Calculated properties

rhombohedral Pa6NpN12 in R-3 by HSE06 hybrid DFT → theoretical smallest direct gap 2.86 eV
trigonal ordered Rb1.5K0.5TcO4 in P-3m1 by HSE06 hybrid DFT → theoretical smallest direct gap 1.54 eV
tetragonal ordered MgTe0.5Se0.5 in I-42d by GW (G0W0@r²SCAN) → theoretical smallest direct gap 4.10 eV, quasi-particle pole strength at the valence band top 0.79, QP weight at the CBM 0.82, theoretical energy gap including spin-orbit interaction 3.94 eV, theoretical minimum direct band gap with spin-orbit coupling 3.94 eV
monoclinic AuTeO4 in C2/m by HSE06 hybrid DFT → theoretical smallest direct gap 1.50 eV, theoretical energy gap including spin-orbit interaction 1.34 eV, theoretical minimum direct band gap with spin-orbit coupling 1.40 eV
orthorhombic Ag(AsF6)F in Imma by r2SCAN meta-GGA → theoretical smallest direct gap 1.15 eV
Y3AgSiS7 in P63 by r2SCAN meta-GGA → theoretical smallest direct gap 2.41 eV
triclinic Ce3PuN6 in P-1 by HSE06 hybrid DFT → theoretical smallest direct gap 1.92 eV
triclinic ZrSe2IBr in P-1 by HSE06 hybrid DFT → theoretical smallest direct gap 2.02 eV, theoretical energy gap including spin-orbit interaction 1.88 eV, theoretical minimum direct band gap with spin-orbit coupling 1.96 eV